Calculated properties

hexagonal Au3Ag2Sn3 (P6_3/mcm)
functional: r²SCAN
heat of formation: 0.0 eV/atom

monoclinic Zr4Ta2Si5 (C2/m)
functional: r²SCAN
heat of formation: -0.4 eV/atom

tetragonal FeCo4 (I4/m)
functional: WC
remark: doubtful: it includes the strain energy of another functional's geometry
heat of formation: 0.1 eV/atom

Pt3Zn2 (R-3m)
functional: MACE-MPA-0 (machine-learned potential)
heat of formation: -0.4 eV/atom

monoclinic In2Al3Ga3Te4S4 (Cm)
functional: rVV10
heat of formation: -0.5 eV/atom

monoclinic Mg2Au3Ag2Hg2 (Cm)
functional: WC
remark: doubtful: it includes the strain energy of another functional's geometry
heat of formation: -0.4 eV/atom

monoclinic Na2AgBi3ZrS8 (C2/m)
functional: HSE
heat of formation: -0.8 eV/atom

trigonal Rb2MgCrH6 (P-3m1)
functional: GGA-PBEsol
heat of formation: -0.2 eV/atom

monoclinic Sn5Se5S (C2/m)
functional: MS-PBEl
remark: doubtful: it includes the strain energy of another functional's geometry
heat of formation: -0.3 eV/atom

In2Ga2AlP4Sb (Pm)
functional: vdW-DF2
remark: doubtful: it includes the strain energy of another functional's geometry
heat of formation: -0.3 eV/atom

NbV4Fe5 (P4/mmm)
functional: PET-OMat-S (machine-learned potential)
heat of formation: -0.1 eV/atom

tetragonal ZrRhAl5 (P4/mmm)
functional: r²SCAN+SOC
heat of formation: -0.7 eV/atom

trigonal Pd2SnSe3 (P-3m1)
functional: PET-OMat-S (machine-learned potential)
heat of formation: -0.4 eV/atom

tetragonal Mg2LaPd2 (I4/mmm)
functional: vdW-DF3-opt2
remark: doubtful: it includes the strain energy of another functional's geometry
heat of formation: -0.7 eV/atom

tetragonal SrAl2Te4 (I422)
functional: PET-OMAD-S (machine-learned potential)
heat of formation: -0.8 eV/atom

tetragonal BaAl2Te4 (P4/nbm)
functional: MACE-MPA-0 (machine-learned potential)
heat of formation: -0.9 eV/atom

GaGe2Bi (I-42d)
functional: WC
remark: doubtful: it includes the strain energy of another functional's geometry
heat of formation: 0.1 eV/atom

monoclinic Hf3Zr3B3N2 (Cm)
functional: AM05
remark: doubtful: it includes the strain energy of another functional's geometry
heat of formation: -1.0 eV/atom

In5N2PAs2 (Imm2)
functional: r²SCAN
heat of formation: -0.1 eV/atom

Co2Cu2Al (I4/mmm)
functional: HSE
remark: doubtful: it includes the strain energy of another functional's geometry
heat of formation: 0.0 eV/atom

orthorhombic Sc4AsS2 (Cmcm)
functional: r²SCAN
heat of formation: -1.7 eV/atom

cubic MgZrPtPd (F-43m)
functional: r²SCAN+D3(BJ)+SOC
remark: doubtful: it includes the strain energy of another functional's geometry
heat of formation: -0.9 eV/atom

trigonal Cs2MgCrH6 (P-3m1)
functional: DFT-LDA
heat of formation: -0.4 eV/atom

orthorhombic Ge2Sn2Se3Te (Amm2)
functional: r²SCAN
remark: doubtful: it includes the strain energy of another functional's geometry
heat of formation: -0.2 eV/atom

orthorhombic Zr2TiRh3 (Immm)
functional: r²SCAN-L
remark: doubtful: it includes the strain energy of another functional's geometry
heat of formation: -0.8 eV/atom

tetragonal CsKCuBrCl6 (I-4m2)
functional: TM
heat of formation: -1.1 eV/atom

Y2C (Fd-3m)
functional: r²SCAN+SOC
heat of formation: -0.5 eV/atom

Cd6S5Se (Cm)
functional: DFT-LDA
remark: doubtful: it includes the strain energy of another functional's geometry
heat of formation: -0.7 eV/atom

cubic BaSrTiRuO6 (F-43m)
functional: HSE
heat of formation: -2.5 eV/atom

HgTeCl (P-1)
functional: mBEEF
remark: doubtful: it includes the strain energy of another functional's geometry
heat of formation: -0.5 eV/atom

monoclinic SrMg3ZnO5 (Cm)
functional: r²SCAN
heat of formation: -2.6 eV/atom

monoclinic Ca2Ni3O8 (C2/m)
functional: GGA-PBEsol
heat of formation: -1.5 eV/atom